{"compound": "single N atom inserted into amorphous Ir45Ta55", "system": "ensemble mean over cells, highest-energy saddle on the easiest percolating route", "method": "DFT-r2SCAN", "remark": "a learned potential made the glass", "first-neighbour distance of N [Å]": 1.98, "Nc of N": 4.3}